First-principles data

Co3 Mn1 (Pm-3m) / PBEsol (remark: doubtful) / DOS near EF (about ±0.4 eV) 1.784 states/eV per atom